Simulation summary

Calculations on the reaction C8H20NSi* → CH2* + C7H18NSi* at a full inhibitor layer of butyl(dimethylamino)dimethylsilane (bound by SiMe2(nBu)(NMe2) → SiC8H20N* + ½ H2; 2.0 per nm²) on bare Mo(110) (1.54 nm² cell) with transition-state theory on optB88-vdW//r2SCAN+rVV10 (remark: r2SCAN+rVV10 missed its lab check on layers' densities and losses; an unconfirmed saddle; with estimated vibrations) yield a forward Arrhenius activation energy at 250 °C of 0.41 eV, a log10 k_fwd (k_fwd in s⁻¹) at 250 °C of 9.5 and a log10(r_fwd / s⁻¹) per site at 250 °C, reverse reaction neglected of 9.5.

Calculations on the reaction C2H6ClSi* → CH3* + CH3ClSi* at a full inhibitor layer of dichlorodimethylsilane (bound by SiMe2Cl2 → SiC2H6Cl* + Cl*; 1.7 per nm²) on clean TiN(100) surface (1.78 nm² supercell) with transition-state theory on r2SCAN+rVV10 (remark: this method missed its lab check on layers' densities and losses; with estimated vibrations) yield a forward Arrhenius activation energy at 250 °C of 1.69 eV, a base-10 logarithm of the forward frequency factor in s⁻¹ at 250 °C of 13.2, a log10 k_fwd (k_fwd in s⁻¹) at 250 °C of -3.1 and a log10(r_fwd / s⁻¹) per site at 250 °C, reverse reaction neglected of -3.1.

With transition-state theory on HSE06-D3(BJ)//r2SCAN+rVV10, we obtain for the reaction C6H6O3P* + H* → C6H6 + HO3P* at a full inhibitor layer of phenylphosphonic acid (bound by PhPO3H2 + OH* → PC6H5O3* + H* + H2O; 3.3 per nm²) on amorphous HfO₂ with 6.7 OH/nm² (1.19 nm² supercell) (remark: r2SCAN+rVV10 missed its lab check on layers' densities and losses; one patch of a glass that a learned potential made) a forward Arrhenius activation energy at 250 °C of 2.76 eV and a log10 k_fwd (k_fwd in s⁻¹) at 250 °C of -13.4.

Calculations on the reaction C4H9S* → C4H8 + SH* at a full inhibitor layer of butanethiol (bound by BuSH → C4H9S* + ½ H2; 5.4 per nm²) on clean (111) facet of Pt (1.67 nm² supercell) with transition-state theory on r2SCAN+rVV10 (remark: this method missed its lab check on layers' densities and losses; a higher saddle may lie on the way; the reference surface relaxed to a lower form; with estimated vibrations) yield a forward Arrhenius activation energy at 250 °C of 1.65 eV, a base-10 logarithm of the forward frequency factor in s⁻¹ at 250 °C of 12.9 and a log10 k_fwd (k_fwd in s⁻¹) at 250 °C of -3.0.